First-principles data

- Ga_As near the Al2O3/cation-terminated In0.5Ga0.5As(001) interface, cation-terminated In0.5Ga0.5As(001)/Al2O3, lower face, interface 2, 0.7 Å inside the In0.5Ga0.5As, 2 Ga + 2 In site coordination: TASK (remark: one site in one model; shallow levels aren't counted; includes a wider rearrangement of the stack; the defect moves or rebonds away from this site; its depth differs with its charge) stable charge state at the VBM of In0.5Ga0.5As 2 e, lowest-energy charge state with the Fermi level at the In0.5Ga0.5As CBM -2 e